Formula; Space group; System; Method; Ordering energy by a learned potential, in cells that it relaxed and DFT didn't [meV per atom]
LaNi2Rh3; P6/mmm; pair: Ni Rh; a learned potential, in random cells that it relaxed and DFT didn't; 55
AgHg₂InTe₄; I4̄2m; pair: Ag Hg; a learned potential, in random cells that it relaxed and DFT didn't; 12
ZnInGaO₄; R3m; pair: Ga Zn; a learned potential, in random cells that it relaxed and DFT didn't; 0.0
VNi₆Al; P4/mmm; pair: Al V; a learned potential, in random cells that it relaxed and DFT didn't; 8
Rh₅Pt₂; C2/m; pair: Pt Rh; a learned potential, in random cells that it relaxed and DFT didn't; 7
ZnInAsTe; R3m; pair: In Zn; a learned potential, in random cells that it relaxed and DFT didn't; 54
AgAl₃As₂Te₂; P4̄m2; pair: Ag Al; a learned potential, in random cells that it relaxed and DFT didn't; 157
NaLi2Sb; Fm-3m; pair: Li Na; a learned potential, in random cells that it relaxed and DFT didn't; 62